monoclinic TaSe3 (space group No. 11); r2SCAN+rVV10; first moment of the normalized phonon density of states: 159 1/cm; Debye temperature from the mean phonon frequency: 305 K; width of the largest phonon bandgap: 0 1/cm; zero-point vibrational energy: 29.6 meV per atom; specific isochoric heat capacity cv at T = 298 K: 0.226 kJ/(kg K)